Computed values

K4CdAsP in R3m
functional: DFT-LDA
longitudinal speed of sound in a polycrystal: 3.478 km/s
transverse speed of sound in a polycrystal: 1.855 km/s
elastic Debye temperature: 190.5 K

SrAgZnAl2 in Imm2
functional: DFT (PBEsol)
longitudinal speed of sound in a polycrystal: 4.415 km/s
transverse speed of sound in a polycrystal: 2.333 km/s
elastic Debye temperature: 281.7 K

GaAl4As5 in No. 119
functional: DFT (PBEsol)
longitudinal speed of sound in a polycrystal: 5.584 km/s
transverse speed of sound in a polycrystal: 3.165 km/s
elastic Debye temperature: 369.4 K

ZrZnGa in C2/m
functional: DFT (PBEsol)
longitudinal speed of sound in a polycrystal: 5.468 km/s
transverse speed of sound in a polycrystal: 3.179 km/s
elastic Debye temperature: 411.1 K